First-principles data

Calculations on PbAl2ZrO6 in No. 155 (pressurized to 4.5 GPa) with HSE06@PBE yield a calculated band gap of 3.53 eV.
Calculations on PbRu3O8 in No. 12 (-3% uniaxial strain parallel to [001]) with GGA-PBEsol yield a calculated band gap of 0.00 eV.